{"formula": "β-Si3N4(0001) slab with 6.0 NH2 and 6.0 NH surface sites per nm²", "case": "reaction N-H* + As(NMe2)3 → N-As(NMe2)2* + HNMe2 (first ligand exchange), in-plane supercell area of 1.50 nm²", "xc": "HSE06-D3(BJ)//r2SCAN+rVV10 with a ωB97M-V cluster correction", "remark": "r2SCAN+rVV10 missed its lab check on barriers; includes a rearrangement after desorption", "overall energy barrier including desorption (largest rise from any state to a subsequent one) [eV]": 1.48}
{"formula": "Pca2₁ HfO2 with 6.25% Gd on cation sites, compensated by vacancies on 1.56% of O sites", "case": "(111) epitaxial film, biaxial strain of +3%, alloy modelled by one Hf30Gd2O63 SQS, spatially uniform switching via a tetragonal structure", "xc": "r2SCAN+rVV10", "remark": "this method missed its lab check; the tetragonal structure is no minimum here, so the path may pass by others; real films switch at far lower fields", "Ec,int from the path's maximum slope, forward direction [MV/cm]": 15.4, "homogeneous-switching coercive field from the path's steepest slope, backward [MV/cm]": 4.7}
{"formula": "diamond cubic Si", "case": "Au–Fe defect pair (Au_Si–Fe_i), most favourable atomic arrangement for each defect charge", "xc": "DD-r2SCAN", "remark": "the spin is unsure", "ΔV_rel (q = +1, EF = EV) [Å3]": 7.2, "relaxation volume (charge state +1, electron reservoir at the CBM) [Å3]": 4.4, "lowest (most negative or least positive) strain derivative of the formation energy among defect orientations, (001) biaxial tension, charge state +1, Fermi level at the valence band maximum [meV/%]": -81, "largest (most positive) strain derivative of the formation energy among defect orientations, (001) biaxial tension, charge state +1, Fermi level at the valence band maximum [meV/%]": -6, "strain derivative of the defect formation energy for uniaxial stress along [110] (tensile strain positive), charge state +1, EF at the VBM, minimum over defect orientations [meV/%]": -74, "upper limit over orientations of the formation energy vs. tensile strain slope, uniaxial stress along [110], charge +1, Fermi energy at the valence band edge [meV/%]": 40}
{"formula": "Ta substituting for Ir at the Σ3 (112)[1-10] symmetric tilt grain boundary in IrAl with the CsCl structure", "case": "one solute per 0.88 nm² of boundary area", "xc": "RPBE", "remark": "not checked against measurements", "min E_seg vs. substitutional solute in bulk IrAl (E_seg < 0: segregation favored) [eV]": -1.04}